Calculated properties

| crystal | space group | functional | computed energy band gap [eV] |
|---|---|---|---|
| CaMgGa₂Al | I-4m2, No. 119 | HSE06 | 0.0 |
| hemusite (Cu₆SnMoS₈) | - | B3PW91 | 2.2 |